amorphous SiO2 with 4.1 OH per nm², reaction [C6H6O3P]* + Ru(tmm)(CO)3 → [C6H6O3P]Ru(tmm)(CO)2* + CO (Ru(tmm)(CO)3 = tricarbonyl(trimethylenemethane)ruthenium) at a full inhibitor layer of phenylphosphonic acid (bound by PhPO3H2 + OH* → PC6H6O3* + H2O; 3.4 per nm²), 1.45 nm² cell
functional: ωB97M-V//r²SCAN+rVV10
remark: not checked against measurements; one patch of a glass that a learned potential made; the slab has a lower form
reaction energy (from the separated reactants to the adsorbed products): 0.52 eV
reaction energy (from the separated reactants to the separated products): 0.72 eV

amorphous HfO2 with 6.7 OH per nm², reaction HfCl4 → HfCl3* + Cl* at a full inhibitor layer of 1,2,4-triazole (bound by triazole + OH* → C2H2N3* + H2O; 4.2 per nm²), less one molecule per cell,, 1.19 nm² cell, gas at 10 Pa
functional: transition-state theory on r²SCAN+rVV10
remark: not checked against measurements; an unconfirmed saddle; one patch of a glass that a learned potential made; the product can fall back, so it assumes a further step that takes 1 s; with estimated vibrations
log10 of the net rate per site in s⁻¹, ignoring competing reactions (150 °C): -0.6
log10 of the net rate per site in s⁻¹, ignoring competing reactions (250 °C): 0.0
log10 of the net rate per site in s⁻¹, ignoring competing reactions (350 °C): -1.9

bare Ru(10-10), reaction MoO2Cl2 → MoOCl2* + O* at a full inhibitor layer of aniline (bound by aniline → C6H6N* + ½ H2; 3.3 per nm²), 0.92 nm² cell, gas at 10 Pa
functional: transition-state theory on r²SCAN+rVV10
remark: not checked against measurements; an unconfirmed saddle; r2SCAN+rVV10's magnetism here may be an artefact; the inhibitors move aside, over an unknown barrier; the product can fall back, so it assumes a further step that takes 1 s; with estimated vibrations
log10 of the net rate per site in s⁻¹, ignoring competing reactions (250 °C): -0.2
log10 of the net rate per site in s⁻¹, ignoring competing reactions (400 °C): -3.2
log10 of the net rate per site in s⁻¹, ignoring competing reactions (550 °C): -5.1

bare W(110), reaction Hf(NMe2)4 → C8H23HfN4* + H* (by C-H scission; Hf(NMe2)4 = tetrakis(dimethylamido)hafnium) at a full inhibitor layer of FC6H4NH2 (bound by FC6H4NH2 → C6H5NF* + ½ H2; 2.7 per nm²), 1.48 nm² cell
functional: rev-vdW-DF2//r²SCAN+rVV10
remark: not checked against measurements; other bonds change too
transition-state energy (relative to the separated reactants): -1.28 eV
shift of the transition-state energy by the inhibitor (inhibited less uninhibited surface, each at its best site): 1.76 eV

Cu(110) (clean surface), RuO4 adsorbed, cell footprint 1.08 nm², gas pressure set to 10 Pa
functional: transition-state theory on r²SCAN+rVV10
log10 of the equilibrium fractional coverage by the intact molecule, ignoring reactions (250 °C): 0.0

Mo(110) surface covered by half a monolayer of oxygen on triply coordinated sites in a (2×1) pattern, reaction MoCl5 → MoCl4* + Cl* at a full inhibitor layer of aniline (bound by aniline → C6H6N* + ½ H2; 3.9 per nm²), less one molecule per cell,, surface cell area 1.82 nm²
functional: r²SCAN+rVV10
remark: not checked against measurements
reaction energy (from the separated reactants to the adsorbed products): -2.20 eV

bare TiN(100) surface, reaction [CH3O]* + Ru(chd)(CO)3 → [CH3O]Ru(chd)(CO)2* + CO (Ru(chd)(CO)3 = tricarbonyl(1,3-cyclohexadiene)ruthenium) at a full inhibitor layer of trimethoxy(propyl)silane (bound by Si(nPr)(OMe)3 → SiC5H13O2* + CH3O*; 1.7 per nm²), less one molecule per cell,, cell footprint 1.78 nm², gas pressure set to 10 Pa
functional: transition-state theory on rev-vdW-DF2//r²SCAN+rVV10
remark: not checked against measurements; a spectator ligand has slipped on or left its metal; with estimated vibrations
log10 of the rate constant of the reaction from the adsorbed state in s⁻¹ (250 °C): -13.9